First-principles data

When a Sb atom (in C6H18ClGaSbSi2; bonded to Ga and 2 Si) of the adsorbed product of the step O-GaCl2* + Sb(SiMe3)3 → O-GaCl(Sb(SiMe3)2)* + SiMe3Cl (earlier: GaCl3 monomer binds at O-H and loses Cl as HCl) on α-cristobalite SiO2(101) slab with single (Q3) silanols at a coverage of 4.9 nm⁻² (adsorbate coverage of 0.61 per nm²) is calculated with HSE06 ΔSCF on r2SCAN+rVV10 geometries (remark: not checked against measurements; the product may have lower forms; less sure, as electrons probably drifted into a level that the hole pulls down), the core-level Sb 3d5/2 binding-energy shift (relative to Sb bonded to 3 Si in gaseous Sb(SiMe3)3) is 0.39 eV.